Computed values

## BaPtBiAs (Cmcm)
r2SCAN+rVV10 results
mean Bader charge on barium atoms: 1.29 e
mean Bader charge on platinum atoms: -0.69 e
mean Bader charge on bismuth atoms: -0.50 e
mean Bader charge on arsenic atoms: -0.11 e

## LiIO4 (P2_1/c)
r²SCAN results
mean Bader charge on lithium atoms: 0.92 e
mean Bader charge on iodine atoms: 3.44 e
mean Bader charge on oxygen atoms: -1.09 e

## MoMnCo6 (Pmm2)
r²SCAN results
mean Bader charge on molybdenum atoms: 0.56 e
mean Bader charge on manganese atoms: 0.56 e
mean Bader charge on cobalt atoms: -0.19 e

## ScMg2In (Cmcm)
r²SCAN results
mean Bader charge on scandium atoms: 1.21 e
mean Bader charge on indium atoms: -2.95 e

## Cs2K3CuAs2 (P6_3/mmc)
r2SCAN+rVV10 results
mean Bader charge on cesium atoms: 0.63 e
mean Bader charge on potassium atoms: 0.73 e
mean Bader charge on copper atoms: -0.33 e
mean Bader charge on arsenic atoms: -1.56 e

## MgPd2Zn10 (Fmmm)
r²SCAN results
mean Bader charge on magnesium atoms: 1.60 e
mean Bader charge on palladium atoms: -0.73 e
mean Bader charge on zinc atoms: -0.01 e

## Bi2CdGeO6 (Pbcn)
r²SCAN results
mean Bader charge on bismuth atoms: 1.94 e
mean Bader charge on cadmium atoms: 1.34 e
mean Bader charge on germanium atoms: 2.44 e
mean Bader charge on oxygen atoms: -1.28 e

## Y2RuIrGe2 (Pmc21)
r²SCAN results
mean Bader charge on yttrium atoms: 1.67 e
mean Bader charge on ruthenium atoms: -1.02 e
mean Bader charge on iridium atoms: -1.51 e
mean Bader charge on germanium atoms: -0.41 e

## Rb3Tl2S4 (C2/c)
r2SCAN+rVV10 results
mean Bader charge on rubidium atoms: 0.82 e
mean Bader charge on thallium atoms: 0.75 e
mean Bader charge on sulfur atoms: -0.99 e

## ErNiSi3 (Cmmm)
r²SCAN results
mean Bader charge on erbium atoms: 1.59 e
mean Bader charge on nickel atoms: -1.04 e
mean Bader charge on silicon atoms: -0.18 e

## SrTe2O6 (P312)
r²SCAN results
mean Bader charge on strontium atoms: 1.71 e
mean Bader charge on tellurium atoms: 2.88 e
mean Bader charge on oxygen atoms: -1.24 e

## CuAu3Zn2 (Cmmm)
r²SCAN results
mean Bader charge on copper atoms: 0.35 e
mean Bader charge on gold atoms: -0.55 e
mean Bader charge on zinc atoms: 0.64 e

## GdNi4Si (Cmmm)
r²SCAN results
mean Bader charge on gadolinium atoms: 1.56 e
mean Bader charge on nickel atoms: -0.41 e
mean Bader charge on silicon atoms: 0.06 e

## Y4CuIn (P21/m)
r²SCAN results
mean Bader charge on yttrium atoms: 1.22 e
mean Bader charge on copper atoms: -2.44 e
mean Bader charge on indium atoms: -2.43 e

## Y4MnS7 (Cm)
r²SCAN results
mean Bader charge on yttrium atoms: 2.03 e
mean Bader charge on manganese atoms: 1.31 e
mean Bader charge on sulfur atoms: -1.35 e

## CuMg2WO6 (P2_1/c)
r2SCAN+U results
mean Bader charge on copper atoms: 1.24 e
mean Bader charge on magnesium atoms: 1.77 e
mean Bader charge on tungsten atoms: 3.23 e
mean Bader charge on oxygen atoms: -1.33 e